First-principles data

Crystal; Space group; System; Method; Remark; Result
Ag dissolved interstitially in a-SiCN:H with 39% H; -; for q = 0, averaged over cells with only the lowest-energy site of each counted; PBEsol on r2SCAN geometries; "not checked against measurements; the glass is a bond-switching model"; "solution energy (against bulk Ag) 2.30 eV; solution energy (against a free Ag atom) -0.79 eV"
an extra Si atom in amorphous Ni60Nb40; -; relaxed from the largest voids, mean over sites; PBEsol on r2SCAN geometries; "not checked against measurements; a learned potential made the glass"; "solution energy (against bulk Si) -1.27 eV; solution energy at the easiest hop's saddle (against bulk Si) 0.13 eV"
RuSi; Pm-3m; Fe(Ru), chemical potentials bounded by the elemental phases or spontaneous vacancy formation, competing compounds not considered; RPBE on r2SCAN geometries; not checked against measurements; "solution energy (Ru-rich, Fe from bulk Fe) -0.04 eV; solution energy (Si-rich, Fe from bulk Fe) -0.51 eV"
NbN; P-6m2; Ag on Nb's site, rich limits set by the pure elements or spontaneous vacancies, ignoring other compounds; r²SCAN; not checked against measurements; "solution energy (Nb-rich, Ag from bulk Ag) 5.14 eV; solution energy (N-rich, Ag from bulk Ag) 2.49 eV"
Ni2Al3; P-3m1; Nb(Ni), chemical potentials bounded by the elemental phases or spontaneous vacancy formation, competing compounds not considered; optB86b-vdW on r2SCAN geometries; "not checked against measurements; may not be converged with the cell's size"; "solution energy (Ni-rich, Nb from bulk Nb) 3.75 eV; solution energy (Al-rich, Nb from bulk Nb) 2.20 eV"
HfC; Fm-3m; Li(i); RPBE on r2SCAN geometries; not checked against measurements; solution energy (against bulk Li) 3.64 eV
ZrB2; P6/mmm; Cr(Zr); optB86b-vdW on r2SCAN geometries; "not checked against measurements; may not be converged with the cell's size"; solution energy (against bulk Cr and bulk Zr) 3.48 eV
Zn atom dissolved interstitially in amorphous Y2O3; -; +2 charge state, Fermi level at the middle of the gap, averaged over supercells using the most stable site in each; r²SCAN; "not checked against measurements; a learned potential made the glass; the glass settled further in some cells"; "solution energy (against bulk Zn) -0.78 eV; solution energy (against a free Zn atom) -2.26 eV"
Ta5N6; P63/mcm; Sb on Ta's site, the lowest of the inequivalent sites; RPBE on r2SCAN geometries; not checked against measurements; solution energy (against bulk Sb and bulk Ta) 5.50 eV
Ti2N; P42/mnm; Zn(i); optB86b-vdW on r2SCAN geometries; not checked against measurements; solution energy (against bulk Zn) 3.69 eV
amorphous CaMgSi2O6 network; -; one Ar atom, guest in the most stable position of one cell, its centre 2.42 Å from the nearest atom of the empty glass, nearest guest–host pair Ar–O at 2.70 Å; r2SCAN on r2SCAN+rVV10 geometries; "not checked against measurements; a learned potential made the glass"; solution energy (from the free gas, negative if bound) 0.92 eV
amorphous GeO2 network; -; one He atom, guest in the most stable position of one cell, its centre 3.21 Å from the nearest atom of the empty glass, nearest guest–host pair He–O at 3.21 Å; r2SCAN on r2SCAN+rVV10 geometries; "not checked against measurements; a learned potential made the glass"; solution energy (from the free gas, negative if bound) 0.00 eV
TiSi; Pnma; Ni(Ti), chemical potentials bounded by the elemental phases or spontaneous vacancy formation, competing compounds not considered; PBEsol on r2SCAN geometries; not checked against measurements; "solution energy (Ti-rich, Ni from bulk Ni) 2.29 eV; solution energy (Si-rich, Ni from bulk Ni) 0.58 eV"
RhAl; Pm-3m; Cd(Al); optB86b-vdW on r2SCAN geometries; not checked against measurements; solution energy (against bulk Cd and bulk Al) 1.95 eV
HfB2; P6/mmm; interstitial Zn; optB86b-vdW on r2SCAN geometries; "not checked against measurements; may not be converged with the cell's size; it pushes an atom of B off its site"; solution energy (against bulk Zn) 8.33 eV
TiSi2; Cmcm; Be(i); optB86b-vdW on r2SCAN geometries; not checked against measurements; solution energy (against bulk Be) 1.64 eV
Ta; Im-3m; N(i), N absorbed from N2 gas into its preferred site, coordinated to 6 Ta; PBEsol on rescaled r2SCAN geometries; the same calculation in r2SCAN missed its lab check on heats of solution; "solution energy (without zero-point energy) -2.76 eV; solution energy (with zero-point energy from r2SCAN) -2.74 eV"
an extra Sc atom in amorphous sp²-bonded BN; -; charge +1, Fermi level at mid-gap, mean over cells' lowest sites; HSE06 on r2SCAN geometries; "not checked against measurements; the glass is a bond-switching model; the guest binds to a flaw of the glass in some cells; an electronic state is unsure; the glass settled further in some cells"; solution energy (against a free Sc atom) -7.25 eV
MoN; Pnma; Br(i), lowest-energy site, Br referenced to gas-phase Br2; RPBE on rescaled r2SCAN geometries; "not checked against measurements; the defect's cell may have distorted, which slightly raises its energy; the small cell strains the interstitial, raising its energy"; "solution energy (without zero-point energy) 8.02 eV; solution energy (with zero-point energy from r2SCAN) 8.06 eV"
Ni2Si; Pnma; Ag(i); r²SCAN; "not checked against measurements; the whole cell distorts, so it may depend on the cell's size; it pushes an atom of Ni off its site"; solution energy (against bulk Ag) 4.80 eV
TiAlN2; I41/amd; I(i), most stable, I-for-N kick-out, I surrounded by 3 Al + 3 Ti + 11 N, host N relaxed off lattice sites, reservoir I2(g); r²SCAN; "not checked against measurements; the small cell strains the interstitial, raising its energy"; "solution energy (without zero-point energy) 14.58 eV; solution energy (with zero-point energy) 14.62 eV"
IrSi; Pnma; Al(Ir), chemical potentials bounded by the elemental phases or spontaneous vacancy formation, competing compounds not considered; r²SCAN; not checked against measurements; "solution energy (Ir-rich, Al from bulk Al) 0.43 eV; solution energy (Si-rich, Al from bulk Al) -1.04 eV"
extra Mo atom in amorphous sp²-bonded BN; -; +2 charge state, Fermi level at the middle of the gap, averaged over supercells using the most stable site in each; HSE06 on r2SCAN geometries; "not checked against measurements; the glass is a bond-switching model; the glass settled further in some cells"; solution energy (against a free Mo atom) -2.77 eV
Zn atom dissolved interstitially in amorphous Ni50Zr50; -; initially placed in the largest voids and relaxed, averaged over sites; RPBE on r2SCAN geometries; "not checked against measurements; a learned potential made the glass"; "solution energy (against bulk Zn) 0.06 eV; solution energy at the easiest hop's saddle (against bulk Zn) 0.76 eV"